Simulation summary

Formula & Symmetry & Case & Theory & Remark & Result & lab value \\
\hline
trigonal Al$_{2}$GaP$_{3}$ & P3m1 & (11$\bar{2}$0) face, 5.8 Å film & optB88-vdW & - & CBM depth below vacuum 5.19 eV & - \\
LiAg & R-3m & (10-10) surface, 5.1 Å film & GGA-PBE & - & work function 3.54 eV & - \\
trigonal Al$_{5}$As$_{6}$In & P$\bar{3}$m1 & - & r²SCAN & - & near-Fermi-level density of states (DOS, window half-width ≈ 0.4 eV) 0.209 states/eV per atom & - \\
rhombohedral Al$_{4}$C$_{3}$ & - & (11$\bar{2}$0) face, 5.0 Å film & BLYP & doubtful: it includes the strain energy of another functional's geometry & surface energy σ 1.73 J m⁻² & - \\
TiFe3Co2 & Cmmm & (100) surface, 6.0 Å film & GGA-PBE & doubtful & mean nearest-neighbour distance 2.468 Å; film thickness t from the outermost nuclear positions 4.204 Å; shortest nearest-neighbor distance 2.429 Å & - \\
monoclinic GaInN$_{3}$Sc & P2$_{1}$ & - & PET-OMat-S+D3(BJ) (machine-learned potential) & - & bulk modulus K 145 GPa & - \\
rhombohedral Cd$_{2}$SSe & R$\bar{3}$m & (11$\bar{2}$0) face, 4.0 Å film & GGA-PBEsol & - & CBM depth below vacuum 4.33 eV & - \\
hexagonal FeSe & P63/mmc & (11-20) surface, 5.7 Å film & DFT-LDA & - & magnetic moment per atom 0.92 Bohr magnetons per atom & - \\
A15 GaNb$_{3}$ & Pm$\bar{3}$n & neutral hydrogen interstitial defect, 32-atom cell & r²SCAN & - & max. displacement of host atoms 0.086 Å & - \\
rhombohedral Ge$_{3}$Si$_{2}$Sn$_{5}$ & R3m & - & GGA-PBEsol & - & formation enthalpy 0.13 eV per atom & - \\
orthorhombic Si$_{2}$TiV & Cmmm & - & PET-OMat-S (machine-learned potential) & without LO-TO splitting & highest optical phonon frequency at Γ 391 1/cm & - \\
rhombohedral Ni$_{3}$Pb$_{2}$S$_{2}$ & R$\bar{3}$m & tin substitutional on lead (site 2 of 2), under -1.5% of biaxial strain in the (0001) plane, 1 in 8 & GGA-PBE & doubtful: the moment doesn't fit the electron count, so bands are partly filled on this k-mesh & computed ε(lowest unoccupied) − ε(highest occupied) 0.000 eV & - \\
cubic AlN & F$\bar{4}$3m & - & HSE06@PBE & - & computed widest gap in the density of states around E$_{F}$ 4.617 eV; computed ε(lowest unoccupied) − ε(highest occupied) 4.617 eV & band gap = 5.34 eV (zinc blende, indirect) \\
orthorhombic AsIn$_{3}$Sb$_{2}$ & Imm2 & under -0.75% of biaxial strain in the (100) plane ({110} on the underlying cubic axes) & DFT-LDA & - & computed ε(lowest unoccupied) − ε(highest occupied) 0.000 eV & - \\
cubic Ag$_{2}$O & Pn$\bar{3}$m & (1 1 1) face, 5.6 Å film & DFT-LDA & - & computed minimum direct band gap 0.654 eV & bulk Ag2O (Pn-3m): band gap = 1.2 eV (300 K) \\
trigonal Pt$_{2}$Se$_{3}$Te & P3m1 & 2D sheet, 2 layers & DFT-LDA & - & near-Fermi-level density of states (DOS, window half-width ≈ 0.2 eV) 0.283 states/eV per atom & - \\
monoclinic C$_{2}$NbTa$_{3}$ & P2/m & - & r²SCAN & - & unit-cell parameter a 5.399 Å; unit-cell parameter b 3.120 Å; unit-cell edge length c 9.901 Å; ∠(a, c) of the conventional cell 90.09 ° & - \\
rhombohedral Bi$_{2}$GeTe$_{4}$ & R$\bar{3}$m & 2D sheet, 2 layers & DFT-LDA & - & CBM depth below vacuum 4.39 eV & - \\
orthorhombic Al$_{2}$C$_{2}$Ti$_{3}$Y$_{3}$ & Cmm2 & zinc substitutional on aluminum (12-fold site), 1 in 6 & GGA-PBE & - & unit-cell parameter a 6.416 Å; unit-cell parameter b 6.416 Å; unit-cell edge length c 9.117 Å; doped-site bond distance d$_{avg}$, averaged over the 12 nearest neighbours 3.156 Å; change in average atomic volume -0.047 % & - \\
KCl & Pm-3m & Ba substituting for K, 1 in 16 & GGA-PBEsol & - & net spin magnetisation per cell 0.926 μ_B; maximum local spin moment 0.459 μ_B & - \\
trigonal Cu$_{2}$Ru$_{4}$Ta$_{3}$Ti$_{3}$ & P$\bar{3}$m1 & (10$\bar{1}$0) face, 3.8 Å film & GGA-PBE & - & surface energy σ 2.29 J m⁻² & - \\
monoclinic Hf$_{3}$S$_{8}$Ti & P2/m & - & PET-MAD-S 1.6+D3(BJ) (machine-learned potential) & - & formation enthalpy -1.82 eV per atom & - \\
GaSb & - & (1 1 0) face, 13.2 Å film & rSCAN & - & IP 4.75 eV & ionisation energy = 4.76 eV (single crystal, (110) face, photoelectric threshold) \\
rhombohedral STeZn$_{2}$ & R3m & (11$\bar{2}$0) face, 4.0 Å film & PET-OMAD-S (machine-learned potential) & - & surface energy σ 0.24 J m⁻² & - \\